DFT results

Task: estimate the r²SCAN result for CoLa$_{2}$Ge$_{2}$ in No. 12.
Answer: calculated band gap 0.00 eV